According to DFT (LDA), ordered Na0.75Li0.25S in #156 (biaxially strained by +2% in the (0001) plane) has a theoretical E_gap of 1.22 eV. At the DFT-PBEsol level, PdCdO2 in #53 shows a theoretical E_gap of 0.73 eV.